With ωB97X-D3(BJ), we obtain for gaseous LuO⁺ (singlet, cation of: lutetium monoxide) an interatomic distance d(Lu-O) of 1.729 Å.
With ωB97X-D3(BJ), we obtain for gaseous LuOF⁺ (doublet, cation of: fluorooxolutetium) an interatomic distance d(Lu-O) of 1.976 Å, an interatomic distance d(Lu-F) of 1.879 Å and a bond angle ∠(F–Lu–O) of 109 °.